1. Ru3B in Cmcm, (110) surface, 13.3 Å film: r2SCAN+D3(BJ)-ATM+SOC density of states within about 0.2 eV of the Fermi energy 0.902 states/eV per atom
2. Y5Au2Sb in I4/mcm, neutral missing Sb atom (VSb), 32-atom cell: SCAN+rVV10 density of states within about 0.4 eV of the Fermi energy 0.800 states/eV per atom